Computed values

1. Hg2Ba (space group Imma, #74): BLYP (remark: doubtful: it relaxed to a cell whose proportions differ from the given one's by over 8%) elastic Debye temperature 148.5 K
2. BiAg4 (space group C2/m, #12), lattice fixed to that of Ag4Sn: r²SCAN elastic Debye temperature 187.5 K
3. La2HfSn2 (space group Immm): GGA-PBEsol elastic Debye temperature 236.7 K
4. Fe3Ta (space group Fm-3m, #225): EAM (force field) elastic Debye temperature 355.9 K
5. BaRa2Ga3Si3H3 (space group R3): GGA-PBEsol elastic Debye temperature 309.0 K
6. Zn2Pd3NiCa4 (space group C2, #5): GGA-PBEsol elastic Debye temperature 283.6 K
7. ZnFeTa2 (space group P4/mmm, #123): DFT-LDA elastic Debye temperature 347.6 K
8. AlAgMg2Se4 (space group I-42m, #121): r²SCAN elastic Debye temperature 237.4 K
9. ordered Ga0.2Al0.8P (space group I-4m2, #119), lattice fixed to that of GaAl4As5: r²SCAN elastic Debye temperature 517.4 K
10. PdTiS2 (space group P-6m2, #187): HSE elastic Debye temperature 325.2 K
11. hafnium(IV) nitride (space group Pnma, #62): r²SCAN elastic Debye temperature 441.5 K
12. Ca2CN2H2 (space group P-3m1, #164), lattice fixed to that of Sr2CN2H2: GGA-PBEsol elastic Debye temperature 432.2 K
13. AlTa5 (space group C2/m, #12): GGA-PBEsol elastic Debye temperature 260.5 K
14. CuRu5W2 (space group Amm2, #38): r²SCAN elastic Debye temperature 450.4 K
15. NpN2 (space group Fm-3m, #225): GGA-PBEsol elastic Debye temperature 426.3 K
16. FrHgCu2S2 (space group C2/m): GGA-PBEsol elastic Debye temperature 133.6 K